* triclinic C10H12P2O4 (space group P-1, triclinic): r²SCAN+D3(BJ) volume per atom 10 Å³ per atom